We ran PBEsol on Zn$_{2}$SnS$_{4}$ in I$\bar{4}$ (constrained to the Zn$_{2}$SnSe$_{4}$ lattice) (remark: without LO-TO splitting) and found that its highest zone-center phonon frequency is 315 cm⁻¹.
When Ba$_{4}$SeS$_{2}$Te in Pmmm (+1.5% strain applied along the [001] axis) is calculated with r2SCAN+D3(BJ)-ATM (remark: without LO-TO splitting), the highest zone-center phonon frequency is 197 cm⁻¹.